Calculated properties

Li2Mg11Cd4Ge2Te18 (space group C222); r²SCAN; shear modulus 8 GPa; modulus of elasticity 24 GPa
CrCoB8 (space group P21212); r²SCAN; shear modulus 202 GPa; modulus of elasticity 480 GPa
Hg2Mo3I7Br (space group P-1); r²SCAN+rVV10; shear modulus 5 GPa; modulus of elasticity 14 GPa
Li2Si4O9 (space group P21/c); r²SCAN; shear modulus 40 GPa; modulus of elasticity 99 GPa
Ru2GaAlSi (space group I4mm); r²SCAN; shear modulus 132 GPa; modulus of elasticity 328 GPa
RbSrBiF6 (space group Cm); r²SCAN+U; shear modulus 22 GPa; modulus of elasticity 58 GPa
TiW2C3 (space group P63/mmc); PBEsol; shear modulus 255 GPa; modulus of elasticity 619 GPa
LuZr2As3 (space group P6_3/mmc); r²SCAN; shear modulus 69 GPa; modulus of elasticity 171 GPa